Within DFT (PBEsol), Cd2Ag3LiGe2S4Se4 (space group C2, No. 5) is found to have a calculated smallest direct gap of 0.257 eV.